single N-for-O substitution in an amorphous InGaZnO4 model obtained by cooling at 3 K ps⁻¹, O site, original bond lengths 1.98 Å (Zn) and 2.15, 2.17, 2.19 Å (In) by HSE06 (relaxed in HSE06) (remark: a learned potential made the glass; not checked against measurements, and a related check on crystals missed; one site in one model) -> transition level below conduction band (+1/0) 1.00 eV, transition level below conduction band (0/-1) 1.00 eV, transition level above valence band (+1/-1) 1.70 eV, transition level above valence band (+1/0) 1.70 eV, transition level above valence band (0/-1) 1.70 eV